Simulation summary

With ωB97X-D3(BJ), we obtain for gaseous SnMe(NH2) (name: amido(methyl)tin) a Hirshfeld charge on the Sn atom of 0.35 e, a Hirshfeld charge on the methyl ligand of -0.18 e and a Hirshfeld charge on the amido ligand of -0.17 e.

With ωB97X-D3(BJ), we obtain for gaseous SnOF⁺ (singlet, cation of: fluorooxotin) (remark: a ground state's spin is unsure) a Hirshfeld charge on the Sn atom of 1.36 e, a Hirshfeld charge on the O atom of -0.23 e and a Hirshfeld charge on the F atom of -0.13 e.

Calculations on gaseous SnHBr3 (name: tribromohydridotin) with ωB97X-D3(BJ) yield a Hirshfeld charge on the Sn atom of 0.45 e, a Hirshfeld charge on the H atom of -0.04 e and a Hirshfeld charge on each Br atom of -0.14 e.

Calculations on gaseous SnF⁻ (triplet, anion of: tin monofluoride) with ωB97X-D3(BJ) yield a Hirshfeld charge on the Sn atom of -0.57 e, a Hirshfeld charge on the F atom of -0.43 e, a Hirshfeld spin population on the Sn atom of 1.92 and a Hirshfeld spin population on the F atom of 0.08.

Calculations on gaseous SnHF2⁺ (singlet, cation of: difluorohydridotin) with ωB97X-D3(BJ) yield a Hirshfeld charge on the Sn atom of 1.25 e, a Hirshfeld charge on the H atom of 0.10 e and a Hirshfeld charge on each F atom of -0.17 e.

Calculations on gaseous SnH(CF3)⁺ (doublet, cation of: hydrido(trifluoromethyl)tin) with ωB97X-D3(BJ) yield a Hirshfeld charge on the Sn atom of 0.88 e, a Hirshfeld charge on the H atom of -0.01 e, a Hirshfeld charge on the trifluoromethyl ligand of 0.13 e, a Hirshfeld spin population on the Sn atom of 0.56, a Hirshfeld spin population on the H atom of 0.09 and a Hirshfeld spin population on the trifluoromethyl ligand of 0.35.

With ωB97X-D3(BJ), we obtain for gaseous SnH2(thf)⁻ (doublet, in loosely held pieces, anion of: dihydrido(tetrahydrofuran)tin) a Hirshfeld charge on the Sn atom of -0.50 e and a Hirshfeld spin population on the Sn atom of 0.91.

Calculations on gaseous SnH3(NHtBu)⁻ (doublet, anion of: (tert-butylamido)trihydridotin) with ωB97X-D3(BJ) (remark: the ion is at best metastable) yield a Hirshfeld charge on the Sn atom of -0.01 e, a least positive Hirshfeld charge on one lone H on the central Sn of -0.21 e, a most positive Hirshfeld charge on one lone H on the central Sn of -0.16 e, a Hirshfeld charge on the tert-butylamido ligand of -0.46 e, a Hirshfeld spin population on the Sn atom of 0.50 and a lowest Hirshfeld spin population on one lone H on the central Sn of 0.01.

With ωB97X-D3(BJ), we obtain for gaseous SnOBr2⁻ (doublet, anion of: dibromooxotin) a Hirshfeld charge on the Sn atom of 0.23 e, a Hirshfeld charge on the O atom of -0.52 e, a Hirshfeld charge on each Br atom of -0.35 e, a Hirshfeld spin population on the Sn atom of 0.34, a Hirshfeld spin population on the O atom of 0.46 and a Hirshfeld spin population on each Br atom of 0.10.

Calculations on gaseous SnCpMe3⁺ (doublet, cation of: (cyclopentadienyl)trimethyltin) with ωB97X-D3(BJ) yield a Hirshfeld charge on the Sn atom of 0.60 e, a Hirshfeld charge on the cyclopentadienyl ligand of 0.50 e, a Hirshfeld charge on each methyl ligand of -0.04 e, a Hirshfeld spin population on the Sn atom of 0.01, a Hirshfeld spin population on the cyclopentadienyl ligand of 0.98 and a Hirshfeld spin population on each methyl ligand of 0.01.

Calculations on gaseous SnMeI3⁺ (doublet, cation of: triiodo(methyl)tin) with ωB97X-D3(BJ) yield a Hirshfeld charge on the Sn atom of 0.47 e, a Hirshfeld charge on the methyl ligand of 0.07 e, a least positive Hirshfeld charge on one I atom of 0.07 e, a most positive Hirshfeld charge on one I atom of 0.19 e, a Hirshfeld spin population on the Sn atom of 0.01 and a Hirshfeld spin population on the methyl ligand of 0.00.

Calculations on gaseous Sn(vinyl)4 (name: tetravinyltin) with ωB97X-D3(BJ) yield a Hirshfeld charge on the Sn atom of 0.51 e and a Hirshfeld charge on each vinyl ligand of -0.13 e.

With ωB97X-D3(BJ), we obtain for gaseous SnF4(C2H4)⁺ (doublet, in loosely held pieces, cation of: (ethylene)tetrafluorotin) a Hirshfeld charge on the Sn atom of 1.04 e, a least positive Hirshfeld charge on one F atom of -0.21 e, a most positive Hirshfeld charge on one F atom of -0.20 e, a Hirshfeld spin population on the Sn atom of 0.01, a lowest Hirshfeld spin population on one F atom of 0.00 and a highest Hirshfeld spin population on one F atom of 0.04.

With ωB97X-D3(BJ), we obtain for gaseous SnMe3(SiMe3) (name: trimethyl(trimethylsilyl)tin) a Hirshfeld charge on the Sn atom of 0.38 e, a Hirshfeld charge on each methyl ligand of -0.13 e and a Hirshfeld charge on the trimethylsilyl ligand of 0.02 e.

Calculations on gaseous SnHI3 (name: hydridotriiodotin) with ωB97X-D3(BJ) yield a Hirshfeld charge on the Sn atom of 0.33 e, a Hirshfeld charge on the H atom of -0.05 e and a Hirshfeld charge on each I atom of -0.09 e.

With ωB97X-D3(BJ), we obtain for gaseous SnMe3⁺ (singlet, cation of: trimethyltin) a Hirshfeld charge on the Sn atom of 0.86 e and a Hirshfeld charge on each methyl ligand of 0.05 e.

With ωB97X-D3(BJ), we obtain for gaseous SnCl3(NH2)⁻ (doublet, anion of: amidotrichlorotin) a Hirshfeld charge on the Sn atom of 0.35 e, a least positive Hirshfeld charge on one Cl atom of -0.38 e, a most positive Hirshfeld charge on one Cl atom of -0.34 e, a Hirshfeld charge on the amido ligand of -0.24 e, a Hirshfeld spin population on the Sn atom of 0.50 and a lowest Hirshfeld spin population on one Cl atom of 0.08.

Calculations on gaseous SnF2⁺ (doublet, cation of: tin difluoride) with ωB97X-D3(BJ) yield a Hirshfeld charge on the Sn atom of 1.29 e, a Hirshfeld charge on each F atom of -0.14 e, a Hirshfeld spin population on the Sn atom of 0.61 and a Hirshfeld spin population on each F atom of 0.19.

With ωB97X-D3(BJ), we obtain for gaseous SnCl3(OMe)⁺ (doublet, cation of: trichloro(methoxo)tin) a Hirshfeld charge on the Sn atom of 0.71 e, a least positive Hirshfeld charge on one Cl atom of -0.04 e, a most positive Hirshfeld charge on one Cl atom of -0.03 e, a Hirshfeld charge on the methoxo ligand of 0.38 e, a Hirshfeld spin population on the Sn atom of 0.01 and a lowest Hirshfeld spin population on one Cl atom of 0.00.

Calculations on gaseous SnMe(NH2)3⁺ (doublet, cation of: triamido(methyl)tin) with ωB97X-D3(BJ) yield a Hirshfeld charge on the Sn atom of 0.79 e, a Hirshfeld charge on the methyl ligand of 0.06 e, a least positive Hirshfeld charge on one amido ligand of -0.06 e, a most positive Hirshfeld charge on one amido ligand of 0.14 e, a Hirshfeld spin population on the Sn atom of 0.01 and a Hirshfeld spin population on the methyl ligand of 0.00.

With ωB97X-D3(BJ), we obtain for gaseous SnClI3⁺ (doublet, cation of: chlorotriiodotin) a Hirshfeld charge on the Sn atom of 0.45 e, a Hirshfeld charge on the Cl atom of -0.06 e, a least positive Hirshfeld charge on one I atom of 0.14 e, a most positive Hirshfeld charge on one I atom of 0.24 e, a Hirshfeld spin population on the Sn atom of 0.01 and a Hirshfeld spin population on the Cl atom of 0.00.

With ωB97X-D3(BJ), we obtain for gaseous SnCl(NMe2)⁻ (doublet, anion of: chloro(dimethylamido)tin) a Hirshfeld charge on the Sn atom of -0.11 e, a Hirshfeld charge on the Cl atom of -0.44 e, a Hirshfeld charge on the dimethylamido ligand of -0.44 e, a Hirshfeld spin population on the Sn atom of 0.85, a Hirshfeld spin population on the Cl atom of 0.05 and a Hirshfeld spin population on the dimethylamido ligand of 0.10.

Calculations on gaseous Sn(CH2tBu)Cl3⁻ (doublet, anion of: trichloro(neopentyl)tin) with ωB97X-D3(BJ) yield a Hirshfeld charge on the Sn atom of 0.33 e, a Hirshfeld charge on the neopentyl ligand of -0.22 e, a least positive Hirshfeld charge on one Cl atom of -0.39 e, a most positive Hirshfeld charge on one Cl atom of -0.32 e, a Hirshfeld spin population on the Sn atom of 0.49 and a Hirshfeld spin population on the neopentyl ligand of 0.12.

Calculations on gaseous SnMe(OH)2⁻ (singlet, anion of: dihydroxo(methyl)tin) with ωB97X-D3(BJ) yield a Hirshfeld charge on the Sn atom of 0.07 e, a Hirshfeld charge on the methyl ligand of -0.31 e and a Hirshfeld charge on each hydroxo ligand of -0.38 e.

Calculations on gaseous Sn(OH)(dmap)⁻ (doublet, rearranged, anion of: (1-dimethylamino-2-propoxo)(hydroxo)tin) with ωB97X-D3(BJ) (remark: the ion is at best metastable) yield a Hirshfeld charge on the Sn atom of -0.12 e and a Hirshfeld spin population on the Sn atom of 0.85.